| Compound | Space group | System | Functional | Remark | EA [eV] | experimental value |
|---|---|---|---|---|---|---|
| CBiO3 | R-3m | sheet, 2 layers | HSE06+D3 | - | 2.73 | - |
| famatinite-type InGa3N4(100) slab | - | 11.6 Å film | HSE | - | 3.27 | - |
| MgSn3O4 | No. 107 | 2D sheet, 1 layer | HSEsol | doubtful | 2.20 | - |
| ZnAlNO(100) slab | No. 29 | 8.2 Å film | HSE | - | 3.15 | - |
| Tl3ClBr2(010) slab | No. 71 | 13.0 Å film | HSE | - | 2.35 | - |
| NbWO4(110) slab | No. 109 | 9.8 Å film | HSE | doubtful | 4.83 | - |
| TlInF3(100) slab | No. 139 | 6.5 Å film | HSEsol | - | 2.92 | - |
| CsGaP(100) slab | No. 71 | 7.7 Å film | HSE | - | 2.62 | - |
| Sb2Te5 | - | neutral tellurium-site vacancy (V_Te) (3-fold site) in a sheet, 35-atom cell | r²SCAN | doubtful | 4.28 | - |
| Al2O3 | P63/mmc | (10-10) surface, 5.2 Å film | r²SCAN | - | 2.97 | Al2O3 (phase not stated): electron affinity = 1.92 eV |
| wurtzite InN(10-10) slab | - | 9.2 Å film | HSE | - | 4.67 | InN (P63mc): electron affinity = 5.8 eV (approximate value) |
| Sr2HfS4(100) slab | No. 55 | 7.3 Å film | rev-vdW-DF2 | - | 3.82 | - |
| Rb2NiBr4Cl2 | I4/mmm | (101) surface, 5.8 Å film | HSE | doubtful: this k-mesh is coarse for a metal | 5.40 | - |
| BaTa2O6(110) slab | No. 12 | 14.3 Å film | SG4 | - | 2.19 | - |
| Bi5SbS4Te5 | No. 8 | 2D sheet, 2 layers | HISS+SOC | - | 5.52 | - |
| CaSb2F12 | - | neutral fluorine-site vacancy (V_F) (site 1 of 6) in a sheet, 30-atom cell | r²SCAN | doubtful | 6.96 | - |
| ScBr2I | No. 12 | 2D sheet, 2 layers | LDA | - | 4.30 | - |
| Sn2TeS6 | P-31m | sheet, 1 layer | LDA | - | 5.10 | - |
| Sn2GeSiO8(010) slab | No. 44 | 9.7 Å film | HSE | - | 5.51 | - |
| In2AlNP2 | Imm2 | (100) surface, 9.4 Å film | LDA | - | 4.56 | - |
| BaBi2O6(10-11) slab | No. 162 | 3.7 Å film | LDA | - | 5.45 | - |
| NaO4I(001) slab | No. 15 | 11.7 Å film | HSE | - | 5.55 | - |
| BaSrAgBi | F-43m | (110) surface, 8.6 Å film | HSE | - | 2.82 | - |
| EuI2(010) slab | No. 61 | 14.8 Å film | HSEsol | - | 2.98 | - |
| Si2GeSn(010) slab | No. 42 | 9.7 Å film, hydrogen-capped | HSE | - | 3.49 | - |
| FrCdP | P4/nmm | (101) surface, 8.0 Å film | N12-SX | - | 2.83 | - |
| Na2CdGeO4 | I-4 | (100) surface, 12.8 Å film | LDA | - | 4.71 | - |
| Sr2GeO4 | P21/m | (100) surface, 10.8 Å film | AM05 | - | 1.77 | - |
| CaVAs2O8(100) slab | No. 12 | 4.0 Å film | HSEsol | - | 6.21 | - |
| ThNI | - | iodine-site bromine (Br_I) in a sheet, 25% Br | GGA-PBEsol | - | 3.27 | - |
| BaAgAsTe3(110) slab | No. 11 | 11.6 Å film | HSE | - | 3.02 | - |
| Sc2CF2 | P-3m1 | sheet, 2 layers | HSE12s | - | 3.38 | - |